DFT results

According to r²SCAN, GaSi2As (P3m1) has a mass density of 3.89 g/cm³, a formation energy with respect to competing phases of 33 meV/atom and a cohesive energy of the solid of 3.95 eV per atom.
According to r²SCAN, PbHg3Sr2 (P3m1) has a mass density of 9.13 g/cm³, a formation energy with respect to competing phases of 16 meV/atom, a cohesive energy of the solid of 1.86 eV per atom and a N(EF) of 0.47 per eV per atom.